Simulation summary

* cubic Laves phase erbium dialuminide: MACE-MPA-0 (machine-learned potential) incompressibility 78 GPa